Computed values

## NiAs-type nickel bismuthide in P6$_{3}$/mmc
PBEsol results
bulk elastic modulus: 107 GPa

## La$_{2}$Te in Pnma
r²SCAN results
bulk elastic modulus: 37 GPa

## Co6Zn5In in P2/m
r²SCAN results
bulk elastic modulus: 142 GPa

## MnP-type tungsten monophosphide in Pnma
PBEsol results
bulk elastic modulus: 243 GPa

## CTaV$_{2}$ in P4/nmm
PBEsol results
bulk elastic modulus: 245 GPa

## B$_{6}$Nb$_{2}$Sc in P6/mmm
r²SCAN results
bulk elastic modulus: 258 GPa

## HfMo$_{2}$ in P6$_{3}$/mmc
r²SCAN+rVV10 results
bulk elastic modulus: 208 GPa

## Ti2B3 in Cmcm
r²SCAN results
bulk elastic modulus: 240 GPa